First-principles data

Q: What does r2SCAN+rVV10 with HSE06 band edges give for C on Sb's site in Al2BiSb in I-42d (in the growth that favours it most)?
A: The E<sub>form</sub> at the VBM (q = 0) is 2.16 eV and the E<sub>form</sub> at the VBM (q = -1) is 2.19 eV.

Task: estimate the r2SCAN with HSE06 band edges result for a zinc-site vacancy in ZnTiF<sub>6</sub> in R-3, rhombohedral (under the most favorable growth conditions for the defect).
Answer: E<sub>form</sub> at the VBM (q = 0) 4.26 eV, E<sub>form</sub> at the VBM (q = -1) 5.03 eV and E<sub>form</sub> at the VBM (q = -2) 7.31 eV

Task: estimate the r2SCAN with HSE06 band edges result for S on N's site in RbC4N5 in P21/c (site 4e at 0.12 0.63 0.91, in equilibrium with the phases into which the crystal would decompose) (remark: further charges may be stable).
Answer: E<sub>form</sub> at the VBM (q = +1) -1.44 eV and E<sub>form</sub> at the VBM (q = 0) 1.53 eV

Task: estimate the r2SCAN with HSE06 band edges result for Li on Mg's site in CaMgSi in Pnma (in the growth that favours it most).
Answer: E<sub>form</sub> at the VBM (q = 0) 0.03 eV and E<sub>form</sub> at the VBM (q = -1) 0.04 eV

Q: What does r2SCAN with HSE06 band edges give for H on O's site in wurtzite ZnO in P63mc (in the growth that favours it most) (remark: further charges may be stable)?
A: The E<sub>form</sub> at the VBM (q = +1) is -0.82 eV and the E<sub>form</sub> at the VBM (q = 0) is 1.67 eV.

Q: What does r2SCAN with HSE06 band edges give for a substitutional silicon impurity at the gallium site in CdGa<sub>4</sub>As<sub>4</sub>Se in R3m, rhombohedral (3a (0, 0, 0.4), allowed μ<sub>i</sub> giving the lowest defect ΔH<sub>f</sub>)?
A: The E<sub>form</sub> at the VBM (q = +1) is -0.55 eV and the E<sub>form</sub> at the VBM (q = 0) is 0.56 eV.

Task: estimate the r2SCAN with HSE06 band edges result for a substitutional lanthanum impurity at the strontium site in Sr<sub>3</sub>WO<sub>6</sub> in P2<sub>1</sub>/c, monoclinic (2a (0, 0, 0), allowed μ<sub>i</sub> giving the lowest defect ΔH<sub>f</sub>) (remark: further charges may be stable).
Answer: E<sub>form</sub> at the VBM (q = +1) -3.30 eV and E<sub>form</sub> at the VBM (q = 0) 0.20 eV

Q: What does r2SCAN+rVV10 with HSE06 band edges give for a substitutional arsenic impurity at the selenium site in B4 MgSe (under the most favorable growth conditions for the defect)?
A: The E<sub>form</sub> at the VBM (q = +3) is -0.11 eV, the E<sub>form</sub> at the VBM (q = +2) is 0.28 eV, the E<sub>form</sub> at the VBM (q = +1) is 0.77 eV, the E<sub>form</sub> at the VBM (q = 0) is 1.49 eV and the E<sub>form</sub> at the VBM (q = -1) is 3.05 eV.

Task: estimate the r2SCAN+rVV10 with HSE06 band edges result for Mg on Al's site in defect chalcopyrite CdAl2Te4 in I-4 (site 2c at 0 0.5 0.25, in the growth that favours it most) (remark: further charges may be stable).
Answer: E<sub>form</sub> at the VBM (q = 0) 1.00 eV and E<sub>form</sub> at the VBM (q = -1) 1.43 eV

Q: What does r2SCAN with HSE06 band edges give for a substitutional ytterbium impurity at the cadmium site in AgCd<sub>2</sub>GaS<sub>4</sub> in I-42m, tetragonal (under the most favorable growth conditions for the defect)?
A: The E<sub>form</sub> at the VBM (q = +1) is -0.17 eV and the E<sub>form</sub> at the VBM (q = 0) is 0.87 eV.

Q: What does r2SCAN+rVV10 with HSE06 band edges give for a substitutional fluorine impurity at the sulfur site in Ge<sub>2</sub>P<sub>2</sub>S<sub>6</sub> in Pc, monoclinic (2a (0.48, 0.45, 0.28), allowed μ<sub>i</sub> giving the lowest defect ΔH<sub>f</sub>) (remark: further charges may be stable)?
A: The E<sub>form</sub> at the VBM (q = +1) is -0.13 eV and the E<sub>form</sub> at the VBM (q = -1) is 2.46 eV.

Q: What does r2SCAN with HSE06 band edges give for N on O's site in gamma-BiB3O6 in P21/c (site 4e at 0.15 0.63 0.62, in the growth that favours it most)?
A: The E<sub>form</sub> at the VBM (q = +2) is 0.99 eV, the E<sub>form</sub> at the VBM (q = +1) is 1.48 eV, the E<sub>form</sub> at the VBM (q = 0) is 2.50 eV and the E<sub>form</sub> at the VBM (q = -1) is 4.57 eV.